crystal	symmetry	case	method	electron effective mass [m_0]
titanium orthosilicate	F-43m	-	DFT-PBE	3.73
ordered Ti<sub>0.5</sub>Zr<sub>0.5</sub>O<sub>2</sub>	R-3m	at 3 GPa	LAK	1.11